Crystal	Symmetry	Case	Theory	Formation enthalpy [eV]
Ti2HfCN2	P-3m1	neutral Ti vacancy, 24-atom cell, from the pure elements	DFT-PBEsol	5.38